{"formula": "rhombohedral Sr₂La₂NiW₂O₁₂", "sg": "R-3m", "case": "at 5 GPa", "xc": "DFT (r2SCAN)", "volume strain εV [%]": -3.371}